formula  space group  case  functional  remark  result
Sr2TcO4  -  (001) film, about 13 Å thick, with Ba for the outermost Sr  DFT (r2SCAN)  -  work function 1.2 eV
half-Heusler TiFeTe  -  neutral point defect Te_Ti, 48-atom simulation cell  CAM-B3LYP  -  theoretical maximum gap around the Fermi energy 3.273 eV; theoretical electronic gap between occupied and empty levels 3.273 eV
SrCuO₆I  P312, No. 149  -  PBEsol+U  doubtful  theoretical maximum gap around the Fermi energy 1.214 eV
PtAl₄Ge  -  (101) thin film, film thickness ~14 Å, plane indexed on the ordered lattice  DFT (r2SCAN)  doubtful  work function 4.0 eV
W3MoCr2  P4/mmm  (110) surface, 4.3 Å film  r2SCAN+rVV10  -  E_surf 3.6 J m⁻²
PdNi₃Ga₃Al  R3, No. 146  neutral point defect Cᵢ, 32-atom simulation cell  hybrid DFT (HSE06)  -  D(E) averaged from about 0.4 eV below to about 0.4 eV above EF 0.169 states/eV per atom
EuRhSi₃  I4mm, No. 107  neutral point defect V_Si (4-fold site), 25-atom simulation cell, with respect to the elemental phases  DFT-PBEsol  -  formation energy E_f 2.3 eV
Al5P3As2  C2  -  PET-MAD-S 1.6 (machine-learned potential)  -  ΔEf -0.7 eV/atom
CoAg2Cu3  P-3m1  -  HSE12s  doubtful: the cells may be in different spin or electronic states, so their differences needn't come from the stated change  D(E) averaged from about 0.2 eV below to about 0.2 eV above EF 0.242 states/eV per atom; spin polarization near the Fermi level -9.39 %; highest spin moment of any atom 1.965 μB
(110)-oriented CaNiGa₂ surface  Cmcm, No. 63  11.2 Å slab  SG4  -  D(E) averaged from about 0.2 eV below to about 0.2 eV above EF 0.520 states/eV per atom
Ti3IrRh2  P4/mmm  V substituting for Ti (next to 8 Rh and 4 Ti), 1 in 12  r2SCAN+D3(BJ)  doubtful  net spin magnetic moment per cell 2.502 μB
ordered BaS₀.₂₅Se₀.₇₅  R-3m, No. 166  neutral point defect V_Ba (next to 3 S and 3 Se), 32-atom simulation cell, with respect to the elemental phases  DFT (LDA)  doubtful: it includes the strain energy of another functional's geometry  formation energy E_f 7.6 eV
HfZrCN  P3m1  (11-20) surface, 6.4 Å film  hybrid DFT (HSE06)  doubtful: it includes the strain energy of another functional's geometry  E_surf 2.9 J m⁻²
MgIn₂SeSTe₂  P1, No. 1  -  DFT-PBEsol  doubtful  total (electronic + ionic) dielectric constant 11
Ta4W2Mo3  P-3m1  -  DFT (r2SCAN)  -  volume per atom 17 Å³ per atom
UPtAl  P-62m  -  DFT-PBEsol  -  volume per atom 19 Å³ per atom